{"compound": "B at the coincidence interface of Ir(111) with N-terminated TiN(111)", "system": "most stable interstitial site, one solute atom per 1.02 nm², matched at 16:13 surface cells, rotated by 13.9°, TiN strained by 0.8% and 0.8%", "method": "r2SCAN", "remark": "not checked against measurements; an idealized interface, with no sites tried inside the TiN", "segregation energy relative to an interstitial site in bulk Ir (negative = favorable segregation) [eV]": -1.34}
{"compound": "a free-standing (111) film of 5 cation layers cut from monoclinic (P21/c) ZrO2", "system": "with 1 × (O replaced by 2 Cl) on each face per 49 Å² cell", "method": "one-shot HSE06 on r2SCAN+rVV10 orbitals and geometries", "remark": "not checked against measurements; the k-mesh can miss a band edge", "depth of the valence band maximum below the higher of the two surface vacuum levels [eV]": 8.58, "IP (surface with the lower vacuum level) [eV]": 8.20, "electron affinity referenced to the higher of the slab's two vacuum levels [eV]": 3.84, "E_vac − E_CBM on the side where the vacuum level is lower [eV]": 3.47, "calculated electronic band gap (counting any surface states) [eV]": 4.74}
{"compound": "hydroxylated (101) surface of α-cristobalite SiO₂, 4.9 OH nm⁻², all single silanols", "system": "reaction O-SiMe3* + GaMe3 → O-GaMe2* + SiMe4 (inhibitor's displacement; following O-H* + SiMe3(NMe2) → O-SiMe3* + HNMe2; the grafted Si is bonded to one O of the surface), 1.63 nm² cell", "method": "RPBE//r2SCAN+rVV10", "remark": "not checked against measurements", "reactant adsorption energy (negative if bound) [eV]": 0.19, "reaction energy after desorption of the gaseous product, relative to the separated reactants [eV]": 0.10, "energy change from the separated reactants to the separated products, at the energetically preferred site found [eV]": 0.01, "energy change from separated reactants to products still adsorbed on the surface [eV]": 0.43, "desorption energy E_des (gaseous product) [eV]": -0.33}
{"compound": "adsorbed Ta(CH₃)₃ on Al-terminated Al₃Ta(110)", "method": "RPBE//rev-vdW-DF2", "remark": "the same calculation in rev-vdW-DF2 missed its lab check", "formation energy w.r.t. Ta(s) + CH₄(g) + H₂(g) [eV]": 3.01}
{"compound": "dimer-reconstructed Si(100)-(2×1) surface with each dimer atom capped by one H", "system": "etch step (*Si)2(*SiH)SiH + HCl(g) → (*Si)2SiHCl + *SiH2 (HCl breaking the Si-Si dimer bond), 1.18 nm² cell", "method": "transition-state theory on ωB97M-V//r2SCAN+rVV10", "remark": "r2SCAN+rVV10 missed its lab check on barriers", "log10 of the rate per vacant site in s⁻¹ for barrier crossing from the gas phase, 1 Torr and 25 °C": -19.7, "log10 of the rate per vacant site in s⁻¹ for barrier crossing from the gas phase, 1 Torr and 250 °C": -9.9, "log10 of the rate per vacant site in s⁻¹ for barrier crossing from the gas phase, 1 Torr and 600 °C": -4.6, "log10 of the rate constant (s⁻¹) from the adsorbed state at 25 °C": -13.7}
{"compound": "electron-induced ion-pair dissociation of gaseous Al₂Cl₆ into AlCl₃⁺ and AlCl₃⁻", "method": "r2SCAN-D4//ωB97X-D3(BJ)", "remark": "not checked against measurements", "thermochemical onset at 0 K [eV]": 11.01}
{"compound": "gaseous Cu(nacnac)(NH3)", "system": "name: ammine(N,N'-dimethyl-2,4-pentanediiminato)copper", "method": "PBE0-D3(BJ)//ωB97X-D3(BJ)", "remark": "not checked against measurements; the ion is at best metastable; a dipole-bound anion wouldn't show in this basis", "adiabatic electron affinity (AEA) with the anion as a loose complex of fragments [eV]": -0.52}
{"compound": "substitutional B on the Ru site in amorphous Ru₅₀Ta₅₀", "system": "mean over sites", "method": "RPBE on r2SCAN geometries", "remark": "not checked against measurements; a learned potential made the glass; only 2 sites gave a value", "substitutional defect formation energy (bulk B and bulk Ru reservoirs) [eV]": 0.29}
{"compound": "bare (001) surface of monoclinic HfO₂", "system": "etch step *Hf + *OH + HF(g) → *Hf-F + H2O(g) (HF turning OH into H2O; once the site has reacted with 1 HF), 1.06 nm² cell", "method": "ωB97M-V//r2SCAN+rVV10", "remark": "not checked against measurements; the surface is metastable, as it has a lower form", "reactant adsorption energy before reaction (negative means binding) [eV]": -0.79, "ΔE_r from isolated reactants to desorbed products [eV]": 1.08, "most favorable ΔE_r among the sites examined, with reactants and products both at infinite separation [eV]": -0.07, "reaction energy with products still adsorbed, relative to the separated reactants [eV]": -0.82}
{"compound": "a vacancy of S in free-standing monolayer MoSSe (Janus 2H)", "method": "r2SCAN+rVV10 + SOC", "remark": "such values missed their lab check", "charge-state transition level (+1/0) referenced to the VBM [eV]": -0.19, "charge-state transition level (+1/0) under the CBM [eV]": 1.79, "absolute (+1/0) transition level (vacuum level = 0) [eV]": -6.00, "charge-state transition level (0/-1) referenced to the VBM [eV]": 1.45, "charge-state transition level (0/-1) under the CBM [eV]": 0.15, "absolute (0/-1) transition level (vacuum level = 0) [eV]": -4.36}
{"compound": "bare W(110)", "system": "surface W atom (bonded to H and 10 W, and to Si of the adsorbate; level with the adsorbate-free surface's top heavy atom) beside reacted SiHMe3 (split into C3H9Si (on W) and H (on W)), coverage 0.88 per nm²", "method": "r2SCAN ΔSCF on r2SCAN+rVV10 geometries", "remark": "its lab check passed, but had no case like this; other products may be lower", "W 4f7/2 binding energy (referenced to the Fermi level, calibrated to one measured line) [eV]": 31.12, "E_B(W 4f7/2) − E_B(substrate W 4f7/2) [eV]": -0.28, "W 4f7/2 core-level shift excluding final-state screening, relative to the same line of the substrate [eV]": -0.18, "relaxation contribution to the W 4f7/2 chemical shift with respect to the substrate peak [eV]": -0.10}
{"compound": "Cu(111) (clean surface)", "system": "reaction [C2H3O2]* + Ru(dmbd)(CO)3 → [C2H3O2]Ru(dmbd)(CO)2* + CO (Ru(dmbd)(CO)3 = tricarbonyl(2,3-dimethylbutadiene)ruthenium) at a full inhibitor layer of acetic acid (bound by AcOH → C2H3O2* + ½ H2; 6.7 per nm²), less one molecule per cell,, 1.48 nm² cell", "method": "r2SCAN+rVV10", "remark": "an unconfirmed saddle", "Bader charge of the reacting O atom at the transition state [e]": -1.25, "Bader charge of the reacting Ru atom at the transition state [e]": 0.90, "Bader charge of the reacting C atom at the transition state [e]": 1.08}